First-principles data

* ZrSnO4, sheet: DFT-LDA valence band maximum below the vacuum level 8.27 eV
* HfSn2S5Se, atomically thin sheet, in-plane strain: +2.4%, biaxial: WC valence band maximum below the vacuum level 6.28 eV
* Bi2Te3 (bismuth telluride), atomically thin sheet, in-plane strain: +2%, biaxial: PBE+D3(BJ) valence band maximum below the vacuum level 5.52 eV
* CaH4ZnO4, atomically thin sheet, in-plane strain: +1%, biaxial: HSE06@PBE valence band maximum below the vacuum level 5.97 eV
* ordered Sn0.5Ge0.5Se2, atomically thin sheet: HSE06@PBE valence band maximum below the vacuum level 6.26 eV
* Sb2S3 (antimony trisulfide), atomically thin sheet, in-plane strain: -1%, biaxial: HSE06 hybrid DFT valence band maximum below the vacuum level 6.58 eV
* ordered GaSe0.5S0.5, atomically thin sheet: r2SCAN meta-GGA (remark: doubtful) valence band maximum below the vacuum level 6.40 eV
* ZrSSe, atomically thin sheet, in-plane strain: -1.6%, biaxial: vdW-DF-C09 (remark: doubtful) valence band maximum below the vacuum level 5.59 eV
* AlI3 (aluminum iodide), atomically thin sheet: GGA-PBEsol valence band maximum below the vacuum level 5.83 eV
* Hf2TiS3Se3, atomically thin sheet, in-plane strain: +2%, biaxial: rev-vdW-DF2 valence band maximum below the vacuum level 5.99 eV
* Tl4O3, atomically thin sheet, in-plane strain: -2%, biaxial: GGA-PBEsol valence band maximum below the vacuum level 4.40 eV
* ordered HfSe0.75S1.25, atomically thin sheet, in-plane strain: +2.4%, biaxial: revTPSS valence band maximum below the vacuum level 6.12 eV
* ordered AlSe0.5S0.5, atomically thin sheet, in-plane strain: +1.5%, biaxial: revPBE valence band maximum below the vacuum level 5.65 eV
* HfNBr (hafnium nitride bromide), atomically thin sheet, in-plane strain: +3%, biaxial: GGA-PBE valence band maximum below the vacuum level 6.29 eV
* Sb2SeTe2, atomically thin sheet: GGA-PBE (remark: doubtful) valence band maximum below the vacuum level 5.00 eV
* Zr2S3Se, sheet, -0.8% biaxial strain in its plane: r2SCAN meta-GGA valence band maximum below the vacuum level 7.00 eV
* W2S3Se, sheet: GGA-PBEsol (remark: doubtful) valence band maximum below the vacuum level 5.77 eV
* CaH2O2, atomically thin sheet: rSCAN valence band maximum below the vacuum level 5.30 eV
* Bi6SSe2Te6, atomically thin sheet: GGA-PBE (remark: doubtful) valence band maximum below the vacuum level 5.40 eV
* ordered Sn0.5Si0.5SSe, atomically thin sheet, in-plane strain: +6%, biaxial: r2SCAN+D3(BJ) (remark: doubtful) valence band maximum below the vacuum level 6.86 eV
* GeSb2Se4, atomically thin sheet: HSE03 (remark: doubtful: the step to a band edge, which was taken from another method's bands, may not hold here) valence band maximum below the vacuum level 5.01 eV
* MoSe2, sheet, on the lattice of MoS2: PBE+SOC valence band maximum below the vacuum level 5.04 eV
* SnBiSbS4, atomically thin sheet: GGA-PBE (remark: doubtful) valence band maximum below the vacuum level 5.87 eV
* GeSe (germanium selenide), atomically thin sheet, in-plane strain: -3%, biaxial: HSEsol (remark: doubtful: the k-points may have missed a band edge, or a crossing of bands) valence band maximum below the vacuum level 3.97 eV